Calculated properties

At the r²SCAN level, an O atom (bonded to 1 In and 3 Zn; 2.56 Å from the defect) at an O vacancy holding one H (charge -1; as H on metal; the missing O was bonded to 1 In and 3 Zn; nearest metals Zn at 1.5 Å, Zn at 1.9 Å, In at 2.2 Å, Zn at 2.7 Å and Zn at 2.9 Å) in a-In-Zn-O (cation ratio In:Zn = 1:3) (remark: such values missed their lab check; a learned potential made the glass; it may ionize in a larger cell; metals trap two of the electrons, and in HSE06 such forms are almost never as stable as charge +1) shows a nuclear quadrupole coupling constant C_Q of ¹⁷O of 1.95 MHz and a ηQ of 0.54.
At the r²SCAN level, an O atom (bonded to 2 In and 1 Ga at 1.90 to 2.18 Å) (the higher in coupling of 2 such) in a-In-Ga-O (cation ratio In:Ga = 3:1) (no defects, quench #8) (remark: such values missed their lab check; a learned potential made the glass) shows a nuclear quadrupole coupling constant C_Q of ¹⁷O of 4.80 MHz and a ηQ of 0.67.
At the LAK on r2SCAN geometries level, an O atom (bonded to 1 In, 1 Ga and 1 Zn; 3.99 Å from the defect) at an O vacancy with one H 2.1 Å away (charge -1; as H on metal; the missing O was bonded to 2 In, 1 Ga and 1 Zn; the metals nearest to the vacant site are In at 1.3 Å, In at 2.1 Å, Ga at 2.3 Å, Zn at 2.7 Å and Ga at 3.4 Å) in amorphous InGaZnO4 (cooled at 3 K/ps) (remark: such values missed their lab check; a learned potential made the glass; metals trap two of the electrons, and in HSE06 such forms are almost never as stable as charge +1) shows a nuclear quadrupole coupling constant C_Q of ¹⁷O of 3.47 MHz.
At the HSE06 on r2SCAN geometries level, an O atom (bonded to 1 In and 3 Zn; 3.22 Å from the defect) at interstitial H (charge -1; as H on metal; nearest metals Zn at 1.6 Å, Zn at 1.7 Å, In at 2.8 Å, Zn at 2.8 Å and Zn at 3.3 Å) in a-In-Zn-O (cation ratio In:Zn = 1:2) (remark: such values missed their lab check; a learned potential made the glass; usually not the lowest form at this charge) shows a nuclear quadrupole coupling constant C_Q of ¹⁷O of 2.92 MHz.
At the r²SCAN level, an O atom (bonded to 2 In and 2 Zn; 3.44 Å from the defect) at interstitial H (charge -1; as H on metal; nearest metals In at 1.8 Å, In at 1.9 Å, Zn at 2.6 Å, In at 3.2 Å and Zn at 3.5 Å) in a-In-Zn-O (cation ratio In:Zn = 2:1) (remark: such values missed their lab check; a learned potential made the glass; usually not the lowest form at this charge) shows a nuclear quadrupole coupling constant C_Q of ¹⁷O of -1.50 MHz and a ηQ of 0.69.
At the LAK on r2SCAN geometries level, an O atom (bonded to 4 Zn; 3.93 Å from the defect) at interstitial H (charge -1; as H on metal; nearest metals Zn at 1.6 Å, Zn at 1.7 Å, Ga at 2.7 Å, Zn at 3.0 Å and Ga at 3.5 Å) in a-Ga-Zn-O (cation ratio Ga:Zn = 1:2) (remark: such values missed their lab check; a learned potential made the glass; usually not the lowest form at this charge; includes a lasting rearrangement of the glass) shows a nuclear quadrupole coupling constant C_Q of ¹⁷O of 1.59 MHz.
At the HSE06 on r2SCAN geometries level, an O atom (bonded to 1 Ga and 3 Zn; 2.91 Å from the defect) at interstitial H (charge +1; as a hydroxyl; nearest metals Zn at 2.5 Å, Zn at 2.6 Å, Zn at 2.6 Å, Zn at 2.7 Å and Zn at 2.7 Å) in a-Ga-Zn-O (cation ratio Ga:Zn = 1:5) (remark: such values missed their lab check; a learned potential made the glass; includes a lasting rearrangement of the glass) shows a nuclear quadrupole coupling constant C_Q of ¹⁷O of -3.98 MHz.
According to r²SCAN, an O atom (bonded to 3 Ga at 1.83 to 1.92 Å) (the higher in coupling of 2 such) in amorphous Ga₂O₃ (no defects, quench #5) (remark: such values missed their lab check; a learned potential made the glass) has a nuclear quadrupole coupling constant C_Q of ¹⁷O of 6.21 MHz and a ηQ of 0.25.